With N12, we obtain for MoB₄ (molybdenum tetraboride) [Immm] (remark: without LO-TO splitting) an ω_max(Γ) of 871 cm⁻¹.
With HSE06 hybrid DFT, we obtain for HgAsSb [P3m1] (biaxial ε∥ = -1%, (0001) plane) a mean in-plane stress σ∥ (positive = tensile) of -0.927 GPa.